{"formula": "V4Si3Ge", "sg": "R3", "xc": "DFT (PBEsol)", "longitudinal wave velocity of the polycrystalline aggregate [km/s]": 7.363, "transverse wave speed cT in a polycrystalline solid [km/s]": 4.006, "Debye temperature derived from elastic moduli [K]": 563.2}
{"formula": "monoclinic H2CdO2", "sg": "Cm", "xc": "DFT (PBEsol)", "direction-averaged optical dielectric constant": 3.650, "directionally averaged long-wavelength refractive index": 1.911, "measured": "H2CdO2 (P-3m1): refractive index = 1.802 (at 589 nm, in the basal plane)"}
{"formula": "orthorhombic bismuth oxysulfide", "sg": "Pnnm", "xc": "BEEF-vdW", "remark": "without LO-TO splitting", "highest Γ-point phonon frequency [1/cm]": 510}
{"formula": "Ti5Fe", "sg": "P4/mmm", "xc": "DFT (PBEsol)", "density of states N(E) averaged over approximately EF ± 0.2 eV [states/eV per atom]": 1.204, "Voigt–Reuss–Hill shear modulus [GPa]": 53.06, "polycrystalline Young's modulus (Hill) [GPa]": 140.6, "C11 [GPa]": 248.5, "C12 [GPa]": 73.00, "C13 [GPa]": 100.6}